Computed values

Compound & Space group & System & Theory & Result \\
\hline
ZnLaCa & I4mm & - & DFT (PBEsol) & bulk modulus 32 GPa \\
Rh4ZnGe2 & P4/mmm & Li substituting for Zn, 1 in 4 & SevenNet-l3i5 (machine-learned potential) & ΔE$_{sub}$ -0.42 eV \\
Y2Ir2O7 & Fd-3m & Sb substituting for Ir, 1 in 8 & optB88-vdW & DOS near E$_{F}$ (about ±0.4 eV) 0.380 states/eV per atom \\
BeAg2SnSe4 & I-42m & - & HSE12 & theoretical largest energy gap near the Fermi level 1.044 eV; theoretical energy separation between the highest filled and lowest empty states 1.044 eV \\
RuCo2CuAl4 & I4/mmm & (100) surface, 7.9 Å film & PET-OMat-S (machine-learned potential) & surface formation energy 1.92 J/m² \\
SnCu$_{2}$Te$_{3}$ & Imm2 & mercury on the copper site, 1/10 substitution & SevenNet-l3i5 (machine-learned potential) & ΔE$_{sub}$ -0.03 eV \\
AlGa$_{2}$NAs$_{2}$ (010) & Cm & 7.5 Å thick film & HSE06 hybrid DFT & valence band maximum below the vacuum level 5.64 eV \\
Pb$_{2}$YSbO$_{6}$ & C2/m & neutral antimony vacancy defect, 40 atoms/cell & r2SCAN meta-GGA & mean outward NN displacement Δr around the defect 0.232 Å; largest displacement of a host atom 0.744 Å \\